DFT results

first transition state in the aqueous oxidation of the Si-P bond of SiH2(OH)-PH2 (a cluster model of phosphorus-doped silicon) by H2O2 with HF, 3 further explicit waters, etchant at 1 mol/L, its parts already together, multistep oxidation; at this point: Si-O forms and 2 H transfers by ωB97M-V/SMD//B3LYP-D4 -> Wiberg index of the scissile Si–P bond to the leaving group 0.96, charge of the central Si in Knizia's intrinsic atomic orbital scheme 0.97 e, charge of the departing P atom in the intrinsic atomic orbital basis -0.17 e, Si-O Wiberg bond order (forming bond) 0.36